r2SCAN+rVV10 predicts that B<sub>74</sub>N<sub>26</sub> glass (ρ = 3.061 g/cm³) (remark: a learned potential made the glass; the glass is under strong stress) has a Cahill-Pohl minimum thermal conductivity at 300 K of 1.9 W/(m K), a Cahill-Pohl minimum thermal conductivity at high temperature of 5.3 W/(m K), a longitudinal speed of sound of 14.6 km/s and a transverse speed of sound of 8.99 km/s.
r2SCAN with HSE06's shift predicts that Si<sub>0.85</sub>B<sub>0.08</sub>Zr<sub>0.07</sub>O<sub>1.042</sub>N<sub>0.612</sub> glass (remark: a learned potential made the glass) has a computed Tauc gap of 3.754 eV and a refractive index at 633 nm of 1.719.
r2SCAN+rVV10 gives Si<sub>0.54</sub>Al<sub>0.46</sub>O<sub>0.725</sub>N<sub>0.697</sub> glass (remark: a learned potential made the glass) a density of 2.989 g/cm³, a Young's modulus of 180.750 GPa, a mean coordination of the cations of 4.161, a mean bond length of 1.770 Å and a formation energy of -2.081 eV/atom.
r2SCAN gives amorphous Mo46B34Al20 (remark: a learned potential made the glass) a harmonic heat capacity (500 K) of 0.428 J/(g K) and a harmonic heat capacity (600 K) of 0.439 J/(g K).
r2SCAN+rVV10 predicts that 80ZnO·20GeO<sub>2</sub> glass (remark: a learned potential made the glass) has a density of 5.21 g/cm³.
r2SCAN+rVV10 predicts that amorphous Ge33Te45Se22 (remark: a learned potential made the glass) has a harmonic heat capacity (500 K) of 0.249 J/(g K) and a harmonic heat capacity (600 K) of 0.250 J/(g K).
r2SCAN+rVV10 predicts that amorphous Zr65La35 oxide (remark: a learned potential made the glass) has a density of 5.799 g/cm³, a Young's modulus of 122.397 GPa, a mean coordination of the cations of 6.676, a mean bond length of 2.269 Å and a formation energy of -3.724 eV/atom.
r2SCAN+rVV10 gives As<sub>43</sub>Se<sub>17</sub>S<sub>40</sub> glass (remark: a learned potential made the glass; its conductivities tend to be high) a Cahill-Pohl minimum thermal conductivity at 300 K of 0.30 W/(m K), a Cahill-Pohl minimum thermal conductivity at high temperature of 0.31 W/(m K), a longitudinal speed of sound of 2.43 km/s and a transverse speed of sound of 1.26 km/s.